Calculated properties

Calculations on GaScO3 (gallium scandium oxide) [Cm] with DFT (LDA) (remark: doubtful) yield a hole effective mass (harmonic mean over directions) of 2.126 m_0.

With DFT-PBEsol, we obtain for MnAl2Te4 (manganese aluminum telluride) [Fmm2] (-2.4% biaxial strain in (001), no Poisson relaxation) (remark: doubtful: the gap is so narrow that the bands may be inverted) a hole effective mass (harmonic mean over directions) of 0.322 m_0.

Calculations on CsAuF2 [R-3m] (on the lattice of CsAgF2) with r2SCAN+D3(BJ) (remark: doubtful) yield a hole effective mass (harmonic mean over directions) of 2.692 m_0.

Calculations on AgCuBr2 (silver copper bromide) [R3m] (uniaxial strain ε = +1.5% along [0001]) with GFN1-xTB (tight binding) (remark: doubtful) yield a hole effective mass (harmonic mean over directions) of 2.626 m_0.

Calculations on BiFe2AlO6 [R3] (-1.5% biaxial strain in the (0001) plane) with DFT-PBE yield a hole effective mass (harmonic mean over directions) of 1.740 m_0, a largest single-site spin moment (m_max) of 3.457 Bohr magnetons, an E_strain of 4.618 meV atom⁻¹ and a mean biaxial stress (tension positive) of -4.403 GPa.

Calculations on AgLuS2 (silver lutetium sulfide) [R-3m] with DFT-PBEsol yield a hole effective mass (harmonic mean over directions) of 0.312 m_0, a G_H of 17.19 GPa, a Hill-averaged Young's modulus of 48.14 GPa, a second-order elastic constant C11 of 144.6 GPa and a second-order elastic constant C12 of 61.30 GPa.

With DFT (LDA), we obtain for Ga2CS [P3m1] a hole effective mass (harmonic mean over directions) of 0.364 m_0, a G_H of 60.89 GPa, a Hill-averaged Young's modulus of 152.0 GPa, a second-order elastic constant C11 of 232.4 GPa and a second-order elastic constant C12 of 69.25 GPa.

With DFT-PBE, we obtain for Hf2GeSiO8 [Cmmm] a hole effective mass (harmonic mean over directions) of 1.676 m_0.

With GLLB-SC, we obtain for GaAl3P3As [Cm] (biaxial ε_∥ = +2%, (001) plane) a hole effective mass (harmonic mean over directions) of 0.307 m_0.

With r2SCAN+D3(BJ), we obtain for ordered SnSe1.25S0.75 [Cm] (+1% [100] uniaxial strain, lateral dimensions fixed) (remark: doubtful) a hole effective mass (harmonic mean over directions) of 0.744 m_0.

With DFT-PBE, we obtain for GaSc5N6 (gallium scandium nitride) [P-3m1] (remark: doubtful: the gap is so narrow that the bands may be inverted) a hole effective mass (harmonic mean over directions) of 0.595 m_0.

With DFT-PBE, we obtain for YNbO4 (yttrium niobium oxide) [Cmmm] a hole effective mass (harmonic mean over directions) of 2.445 m_0.

Calculations on a two-dimensional crystal of ordered ReSe1.5S0.5 (biaxially strained in plane by +1.5%) with DFT-PBEsol yield a hole effective mass (harmonic mean over directions) of 0.989 m_0, an E_strain of 6.733 meV atom⁻¹ and an average in-plane stress (tensile positive) of 2.435 N/m.

With DFT (r2SCAN), we obtain for Ba2HfPbO6 (barium hafnium lead oxide) [P4/mmm] (+2.4% [001] uniaxial strain, lateral dimensions fixed) (remark: doubtful) a hole effective mass (harmonic mean over directions) of 0.858 m_0.

Calculations on Al2BN3 [P3m1] with WC yield a hole effective mass (harmonic mean over directions) of 0.813 m_0.

Calculations on GeSi2O6 [C222] (constrained to the SnSi2O6 lattice) with DFT (LDA) (remark: doubtful) yield a hole effective mass (harmonic mean over directions) of 3.089 m_0.

Calculations on Zn2GeSiN4 [Pc] with vdW-DF yield a hole effective mass (harmonic mean over directions) of 1.091 m_0.

Calculations on Hf2ZrTiO8 (hafnium zirconium titanium oxide) [P2/m] (+1.5% [001] uniaxial strain, lateral dimensions fixed) with DFT-PBEsol yield a hole effective mass (harmonic mean over directions) of 2.083 m_0, an E_strain of 2.053 meV atom⁻¹ and a uniaxial normal stress (compression negative) of 4.083 GPa.

With PW91, we obtain for Li2TaSbO6 [R3] (remark: doubtful) a hole effective mass (harmonic mean over directions) of 2.213 m_0.

With DFT-PBEsol, we obtain for CsScCl4 (cesium scandium chloride) [P4_2/nmc] (biaxial ε_∥ = -2%, (001) plane) a hole effective mass (harmonic mean over directions) of 1.907 m_0.

Calculations on ordered Ga0.5Al0.5N [P3m1] (biaxial ε_∥ = -2.4%, (0001) plane) with DFT-PBE yield a hole effective mass (harmonic mean over directions) of 0.697 m_0, an E_strain of 18.34 meV atom⁻¹ and a mean biaxial stress (tension positive) of -11.23 GPa.

Calculations on ilmenite-type ZnTiO3 [R-3] with DFT-PBEsol yield a hole effective mass (harmonic mean over directions) of 1.406 m_0.

Calculations on BaHgO2 [R-3m] (+0.8% uniaxial strain along [1-100]) with DFT (LDA) (remark: doubtful) yield a hole effective mass (harmonic mean over directions) of 1.157 m_0.

With DFT-PBEsol, we obtain for HfGe2SiO8 [Cmmm] a hole effective mass (harmonic mean over directions) of 1.681 m_0, a G_H of 133.3 GPa, a Hill-averaged Young's modulus of 336.5 GPa, a ν_H of 0.263 and a longitudinal wave velocity of the polycrystalline aggregate of 7.795 km/s.